Calculated properties

A sheet of MgTiO3 was studied in r²SCAN+D3(BJ)-ATM, where its VBM depth below vacuum equals 5.39 eV.
Within HSEsol, an atomically thin sheet of GeCrTe₃ is found to have a VBM depth below vacuum of 5.25 eV.
The (100) surface plane of orthorhombic HfSnO₄ (Cmmm) (10.2 Å film) was studied in PBEsol, where its VBM depth below vacuum equals 7.29 eV.
The (001) surface of LaNbO4 (I41/a) (8.8 Å film) was studied in PBE, where its VBM depth below vacuum equals 6.91 eV.